| formula | symmetry | case | functional | ionization energy [eV] | measured |
|---|---|---|---|---|---|
| ZrO2 | - | (100) film, about 8 Å thick | DFT-LDA | 7.64 | - |
| zinc-blende HgSe | F-43m | (110) surface, 4.3 Å film | DFT-LDA | 5.49 | HgSe (F-43m): ionisation energy = 5.8 eV (photoelectric threshold) |